Simulation summary

At the optB88-vdW level, a (311)-oriented surface of ruthenium metal (Ru) [No. 225] (film thickness 6.9 Å) (remark: doubtful: it includes the strain energy of another functional's geometry) shows a γ_surf of 3.12 J/m².
According to WC, Ag5Zn3 [No. 38] has a density of states N(E) averaged over approximately E_F ± 0.4 eV of 0.277 states/eV per atom.